DFT results

NPPaPd [#129] / DFT-r2SCAN / Pa 6d partial density of states at the Fermi level per eV per Pa atom: 0.37 / Pa 5f partial density of states at the Fermi level per eV per Pa atom: 1.16 / Pd 4d partial density of states at the Fermi level per eV per Pd atom: 1.04 / P 3p partial density of states at the Fermi level per eV per P atom: 1.02 / N 2p partial density of states at the Fermi level per eV per N atom: 0.080
Ag2Si4Sr3 [#12] / DFT-r2SCAN / position of the reflectivity dip: 530 nm / dip reflectance: 36 %
C3Gd2N6 [#167] / DFT-r2SCAN / enthalpy of formation: -0.87 eV atom⁻¹
augelite (Al2H3O7P) / DFT-r2SCAN / electron effective mass at 12° from [10−1]: 0.51 mₑ / effective electron mass m*e (⊥ to that direction): 0.49 mₑ
CaCoNiO9P2 [#6] / r2SCAN+U / ΔE_hull: 73 meV per atom / D_calc: 3.68 g/cc
B6Ba7O18Sc [#148] / DFT-r2SCAN (remark: metallic, and in good metals electrons carry most of the heat) / B/G: 2.24 / compressional wave velocity: 4.58 km/s / S-wave velocity VS: 2.42 km/s / mean sound velocity vm: 2.71 km/s / θD: 327 K / minimum lattice thermal conductivity: 0.86 W/(m K)
YZrAs [I4/mmm] / DFT-r2SCAN / Y 4d partial density of states at the Fermi level per eV per Y atom: 1.14 / Zr 4d partial density of states at the Fermi level per eV per Zr atom: 0.92 / As 4s partial density of states at the Fermi level per eV per As atom: 0.009 / As 4p partial density of states at the Fermi level per eV per As atom: 0.075
AlHfIr2 [#139] / DFT-r2SCAN / reflectance (λ = 450 nm): 48 % / reflectance (λ = 550 nm): 47 % / reflectance (λ = 633 nm): 58 % / reflectance (λ = 650 nm): 59 %